First-principles data

Rb3TlPa2Se6 [C2/m, #12] by r²SCAN+rVV10 → heat of formation -1.5 eV/atom
YAu5 [P-62m] by r²SCAN → heat of formation -0.4 eV/atom
TiPt5Si [P4/mmm, #123] by r²SCAN → heat of formation -0.9 eV/atom
Pd8AsS2 [C2/m, #12] by r²SCAN → heat of formation -0.2 eV/atom
EuAu2GaAl [P4/nmm, #129] by r²SCAN → heat of formation -0.7 eV/atom
Hf5Mn4Ag [P4/mmm] by r²SCAN → heat of formation 0.0 eV/atom
Sc2ZrC2 [R-3m] by r²SCAN → heat of formation -0.7 eV/atom
PdSnSe4 [P2/m, #10] by r²SCAN+rVV10 → heat of formation -0.4 eV/atom
Fr2NaGaF6 [R-3m, #166] by r²SCAN → heat of formation -3.0 eV/atom
Sr3C3Te [P-6m2] by r²SCAN → heat of formation -0.6 eV/atom
CaCuZnSn2 [I-4m2] by r²SCAN → heat of formation -0.3 eV/atom
Ti3Mn8Ga [Cm, #8] by r²SCAN → heat of formation -0.1 eV/atom
Li2NpMoO6 [R3] by r²SCAN → heat of formation -2.6 eV/atom
RhZnGe [P4/nmm, #129] by r²SCAN → heat of formation -0.3 eV/atom
Ti2Nb2GaC3 [P63/mmc, #194] by r²SCAN → heat of formation -0.8 eV/atom
La5Co2Ag [I4/mcm, #140] by r²SCAN → heat of formation -0.1 eV/atom
LaAu10Zn2 [Fmmm, #69] by r²SCAN → heat of formation -0.3 eV/atom
BaHfBi2 [R-3m, #166] by r²SCAN+rVV10 → heat of formation -0.7 eV/atom
Y6ZnTe3S2 [C2/m, #12] by r²SCAN+rVV10 → heat of formation -1.6 eV/atom
Zr2Nb3Si4 [P21/c, #14] by r²SCAN → heat of formation -0.9 eV/atom
CsRb2CeCl8 [P2/m, #10] by r²SCAN+rVV10 → heat of formation -2.2 eV/atom
Sc2IBr2 [C2/m, #12] by r²SCAN+rVV10 → heat of formation -1.5 eV/atom
La3ZnSi3 [Imm2, #44] by r²SCAN → heat of formation -0.8 eV/atom
FePtAl2 [Fm-3m, #225] by r²SCAN → heat of formation -0.7 eV/atom